Al2MoTi2 in Amm2
functional: HSE
theoretical energy gap: 0.0 eV

KO2Cl in C2/c
functional: HSE
theoretical energy gap: 4.7 eV

Pb2Fe2OS2F2 in I4/mmm, -1% biaxial strain in the (001) plane
functional: BEEF-vdW
theoretical energy gap: 0.0 eV

RbPbIrH6 in P3m1, on the lattice of CsPbIrH6
functional: GGA-PBEsol
theoretical energy gap: 1.9 eV

Sr2HfO4 in Pbam
functional: DFT-LDA
theoretical energy gap: 3.3 eV

Cs3RbAu2Bi2 in Pm
functional: HSE
theoretical energy gap: 1.2 eV

TaNiSi in F-43m
functional: HSE12s
theoretical energy gap: 0.0 eV

Al3Ga2PtSc3 in P-62m
functional: HSE12s+SOC
theoretical energy gap: 0.0 eV

Sn2MoNb5 in P-4m2
functional: HSE
theoretical energy gap: 0.0 eV

cubic BAs in F-43m, uniaxially strained by -0.8% along [110]
functional: DD-RSH-CAM
theoretical energy gap: 1.8 eV
lab value: unstrained BAs (cubic, F-43m): band gap 1.81 eV

AlKRbF5 in Pmmm, sheared by +4.5% between the [010] and [100] axes
functional: HSE
theoretical energy gap: 8.5 eV

MgMnIn2F6 in Fm-3m
functional: OFR2
theoretical energy gap: 2.3 eV